First-principles data

crystal; space group; system; method; remark; result
InO3Rh perovskite; -; -; r2SCAN with spin–orbit coupling; The undoped crystal's own electrons and holes change the coefficient by 10 μV/K or more up to 10¹⁹ per cm³ at 900 K, and the second set's often at heavier doping and lower temperature too. Those values, of which some even have their sign reversed, hang on the gap, and on giving electrons and holes the same relaxation time. r2SCAN usually makes a gap too narrow. HSE06 gives these bands a gap of 2.17 eV; "undoped Seebeck coefficient (a, 600 K) 179 μV/K; undoped Seebeck coefficient (a, 900 K) 252 μV/K; undoped Seebeck coefficient (b, 600 K) -707 μV/K; undoped Seebeck coefficient (b, 900 K) -551 μV/K; undoped Seebeck coefficient (c, 600 K) -160 μV/K; undoped Seebeck coefficient (c, 900 K) -63 μV/K"
InAlP2; I-42d; at 600 K; DFT-r2SCAN; -; "median free path (heat carriers) 370 nm; median speed (heat carriers) 3.1 km/s; median lifetime (heat carriers) 100 ps"